Simulation summary

C2H12Ga2N2 (P21/c), at 8 GPa by vdW-DF-C09 -> electron effective mass 1.24 m₀